low-density a-InGaZnO4 (ρ = 5.53 g/cm³), Ga atom (bonded to 4 O; to 5 O without the defect; 2.44 Å from the defect) at an O vacancy holding one H (charge +1; as H on metal; the missing O was bonded to 3 Ga and 1 Zn; nearest metals Ga at 2.1 Å, Zn at 2.2 Å, Ga at 2.4 Å, Ga at 2.5 Å and Ga at 3.1 Å); DFT-r2SCAN (remark: such values missed their lab check; a learned potential made the glass; the structure isn't a minimum in HSE06); quadrupole coupling C_Q of ⁷¹Ga: -16.1 MHz; field-gradient asymmetry η: 0.77
amorphous Si3N4 with surface densities of 4.3 NH2 and 4.3 NH per nm², reaction N-H* + ZrCp(NMe2)3 → N-Zr(C5H5)(NMe2)2* + HNMe2 (ZrCp(NMe2)3 = (cyclopentadienyl)tris(dimethylamido)zirconium), slab cell with a surface area of 1.16 nm²; r2SCAN+rVV10 (remark: this method missed its lab check on barriers; its edge-sharing tetrahedra may be unusually reactive; one patch of a glass that a learned potential made; the slab has a lower form); activation barrier (from the adsorbed state): 0.50 eV; transition-state energy (relative to the separated reactants): -0.60 eV
wurtzite GaN alloyed with B at 4.17% of the cation sites, film orientation (0001), biaxial strain -1%, one Ga46B2N48 SQS, switching path: uniform, via layered hexagonal; DFT-r2SCAN (remark: the same calculation in r2SCAN+rVV10 missed its lab check; real films switch at far lower fields); intrinsic coercive field from the path's steepest slope (forward): 42.7 MV/cm; intrinsic coercive field from the path's steepest slope (backward): 42.7 MV/cm
amorphous Al2O3 surface with an OH density of 7.2 nm⁻², reaction [C8H17S]* + MoCl5 → Cl* + [C8H17S]MoCl4 at a full inhibitor layer of 1-octanethiol (bound by OctSH + OH* → C8H17S* + H2O; 4.5 per nm²), less one molecule per cell,, lateral cell area 1.11 nm², under 10 Pa of gas; transition-state theory on optB88-vdW//r2SCAN+rVV10 (remark: not checked against measurements; from a constrained structure, not a true saddle; in the adsorbed product the ligand only bridges to the surface; one patch of a glass that a learned potential made; the slab has a lower form; the true top may be higher; with estimated vibrations); log10 of the reverse rate constant in s⁻¹ (400 °C): 7.1
Si2N2O [Cmc21], B on Si's site next to a vacancy of O, charge -1, atom: Si with 3 N at 1.84 to 1.86 Å, 1.3 Å from the defect; r2SCAN ΔSCF (remark: such values missed their lab check; the frozen core may make Si's shifts 10 to 20% too large); core-level Si 2p binding-energy shift (relative to the perfect crystal): -2.76 eV; initial-state part of the Si 2p shift (relative to the perfect crystal): -2.31 eV; final-state (screening) part of the Si 2p shift (relative to the perfect crystal): -0.45 eV
bare Ru(0001), one impact of a neutral 25 eV Ar atom, incident along the normal, aimed at a point 0.1 Å from the middle of the widest gap between the top atoms, on a line that passes 1.46 Å from Ru at the top and 1.58 Å from Ru at the top, slab at 0 K, depths below the host's highest atom, negative above it; r2SCAN molecular dynamics (remark: one trajectory, not a mean); kinetic energy of the projectile (at 35.8 fs): 3.57 eV; kinetic energy of the projectile (at 66.7 fs): 1.80 eV; kinetic energy of the projectile (at 86.5 fs): 2.80 eV; kinetic energy of the projectile (at 103.6 fs): 3.18 eV; kinetic energy of the projectile (at 120.1 fs): 3.27 eV; kinetic energy of the projectile (at 136.4 fs): 3.28 eV
RuHfSi [#189], r2SCAN-relaxed structure; r2SCAN with spin–orbit coupling; mean Fermi velocity: 5.35 ×10⁵ m/s
a Si dangling bond (backed by two Si and one O) near the interface of Al2O3 on Si(001), 0.6 Å into the Si from interface 2, the lower (001) face of Si against Al2O3, total charge 0, reaction: Si• + H2O → Si-OH + H; r2SCAN+rVV10 (remark: one path at one site in one model; the released atom ends up bonded, not free; not checked against measurements); energy of the initial state relative to the neutral dangling bond alone and H2O in the gas: -1.31 eV
wurtzite Al0.67Sc0.33N with Ga on 16.7% of the cation sites, (0001) film at -2% biaxial strain, one quasi-random Al24Sc16Ga8N48 cell; DFT-r2SCAN (remark: the same calculation in r2SCAN+rVV10 missed its lab check); optical permittivity perpendicular to c: 5.11; optical permittivity along c: 5.32
non-crystalline HfO2 with 6.7 F atoms per square nanometre, ligand transfer F* + SiCl2(CH3)2 → Cl* + SiFCl(CH3)2, which hands Cl to a top Hf atom (originally bonded to 5 F and 1 O), A = 1.19 nm² per surface cell; r2SCAN+rVV10 (remark: not checked against measurements; one patch of a glass that a learned potential made; the surface is metastable, as it has a lower form); adsorption energy before reaction (negative if bound): -0.98 eV; reaction energy (from the separated reactants to the separated products): -0.23 eV; reaction energy (from the separated reactants to the adsorbed products, before desorption): -0.82 eV; desorption energy of the gaseous product: 0.60 eV
α-cristobalite SiO2(101) with 4.9 single silanols per nm², surface O atom (bonded to Si, and to Ta of the adsorbate; 0.1 Å above the adsorbate-free surface's top heavy atom) beside the adsorbed product of the step O-Ta(NMe2)4* + H2O → O-Ta(NMe2)3(OH)* + HNMe2 (earlier: Ta(NMe2)5 binds at O-H and loses NMe2 as HNMe2), coverage 0.61 per nm²; r2SCAN on r2SCAN+rVV10 geometries (remark: the product may have lower forms); Bader charge of O (ground state): -1.45 e; Bader charge of O (with the core hole, counting its charge): -0.84 e
AlRu [#221], Co on Al's site at the antiphase boundary on (110), 1/2[1-11] translation, with the structure then moved off ideal parallel to the fault plane; DFT-r2SCAN (remark: this method probably overstates the magnetism); magnetic moment of Co (on the site nearest the fault plane): 2.08 μB; magnetic moment of Co (far from the fault): 2.12 μB
bare hexagonal La2O3(0001), surface O atom (bonded to 2 La, and to Hf of the adsorbate; 0.9 Å above the adsorbate-free surface's top heavy atom) beside the adsorbed product of the step HfCl4 → HfCl3* + Cl*, coverage 0.83 per nm²; HSE06 ΔSCF on r2SCAN+rVV10 geometries (remark: its lab check passed, but had no case like this; the product may have lower forms; a little less sure, as it converged slowly); core-level O 1s binding energy (from the vacuum level of the adsorbate-free surface, calibrated to one measured line): 534.39 eV
polar orthorhombic (Pca21) Hf0.5Zr0.5O2 with Sc on 6.25% of the cation sites and compensating vacancies on 1.56% of the O sites, lattice-matched to the polar phase's (111) plane under +3% biaxial strain, own minimum-energy orientation, cation disorder from a single Hf15Zr15Sc2O63 SQS; DFT-PBEsol (remark: not checked against measurements); calculated band gap (counting any defect levels): 3.59 eV
gaseous TaCl5(NHMe2); PBE0-D3(BJ); shortest Ta-Cl distance (centre to ligand): 2.270 Å; longest Ta-Cl distance (centre to ligand): 2.341 Å; Ta-N distance (centre to ligand): 2.373 Å; intrinsic atomic orbital charge on the central Ta: 1.32 e; Bader charge on the central Ta: 2.67 e
P42/nmc-phase ZrO2 with 6.25% Ge cation substitution and uncompensated vacancies on 1.56% of the O sites, zero pressure, one Zr30Ge2O63 SQS; DFT-r2SCAN (remark: the same calculation in r2SCAN+rVV10 missed its lab check); energy relative to the polar Pca21 phase: -13.9 meV per formula unit
N-doped amorphous In-Zn-O (one N_O, In:Zn = 1:1), Fermi level at the conduction band edge, reference states ½N2 and ½O2, oxygen site with original nearest neighbors Zn (1.93 Å) and In (2.11, 2.13, 2.62 Å); HISS (remark: a learned potential made the glass; not checked against measurements, and a related check on crystals missed; one site in one model); formation energy (charge +1): 6.01 eV; formation energy (charge -1): 3.84 eV
polar orthorhombic (Pca21) Hf0.5Zr0.5O2 with Y on 12.5% of the cation sites and compensating vacancies on 3.12% of the O sites, zero pressure, one Hf14Zr14Y4O62 SQS; DFT-r2SCAN (remark: not checked against measurements); Hill bulk modulus: 202 GPa; Hill shear modulus: 89 GPa
amorphous indium zinc oxide with an atomic In:Zn ratio of 1:5, O atom (bonded to 3 Zn; to 4 Zn without the defect; 1.54 Å from the defect) at interstitial H (charge +1; as a hydroxyl; nearest metals Zn at 2.4 Å, Zn at 2.4 Å, Zn at 2.4 Å, Zn at 2.5 Å and Zn at 2.5 Å); DFT-r2SCAN (remark: such values missed their lab check; a learned potential made the glass); quadrupole coupling C_Q of ¹⁷O: -2.45 MHz; field-gradient asymmetry η: 0.70
Be-doped InP (F-43m, 6.1×10²⁰ cm⁻³, 3.12% of In sites substituted), periodic impurity array (q = 0), undoped r2SCAN+rVV10 latt. params., w/o SOC; DFT-r2SCAN (remark: the same calculation in HSE06 missed its lab check); calculated change in the band gap on doping (between the host-like band edges): 0.012 eV
gas-phase reaction Al(C2H5)3 → Al(C2H5)2 + C2H5; a collision-limit estimate on CCSD(T)//PBE0-D3(BJ) with Lindemann falloff (remark: not checked against measurements); log10 of an upper bound on the rate constant in s⁻¹ (300 °C, in 100 Pa of N2): -9.3
aqueous conversion of [Ti(C4H5NO4)(OH)2(H2O)] (distorted octahedral, singlet, ligand bound by 1 amine N and 2 carboxyl O) to [Ti(C4H5NO4)(OH)2] (square pyramidal, singlet, ligand bound by 1 amine N and 2 carboxyl O), balanced by liquid water; ligand, in any protonation state: iminodiacetate; r2SCAN-D4/SMD//B3LYP-D4 with no outer waters (remark: not checked against measurements); standard Gibbs energy change at 25 °C: 9.2 kJ/mol
crystalline silicon (Fd-3m) with 7.7×10²⁰ cm⁻³ of thallium impurities occupying 1.56% of the lattice sites, neutral dopants in a periodic supercell, undoped r2SCAN lattice parameters, without SOC; HSE06 on r2SCAN geometries (remark: this method missed its lab check; the mass is rough, as the band is strongly mixed); optical effective mass of the holes: 0.382 m_e; unscreened plasma energy: 1.67 eV
gaseous MnBr3, name: manganese tribromide; ωB97X-D3(BJ); harmonic wavenumber (mode 1 of 6 in ascending order): 33 cm-1; harmonic wavenumber (mode 2 of 6 in ascending order): 70 cm-1; harmonic wavenumber (mode 3 of 6 in ascending order): 88 cm-1; harmonic wavenumber (mode 4 of 6 in ascending order): 214 cm-1; harmonic wavenumber (mode 5 of 6 in ascending order): 336 cm-1; harmonic wavenumber (mode 6 of 6 in ascending order): 406 cm-1